Simulation summary

Crystal & Case & Functional & Remark & Mean size of the quadrupole coupling C_Q of ⁶⁷Zn (over all) [MHz] & Mean size of the quadrupole coupling C_Q of ⁶⁷Zn (over the 21 bonded to 4 O) [MHz] & Mean size of the quadrupole coupling C_Q of ⁶⁷Zn (over the 3 bonded to 5 O) [MHz] \\
\hline
InGaZnO4 quenched into the amorphous state at 270 K ps⁻¹ & 24 Zn atoms, non-defective cell, melt-quench realization 5 & HSE06 on r²SCAN geometries & such values missed their lab check; a learned potential made the glass & 22.9 & 22.9 & 23.1 \\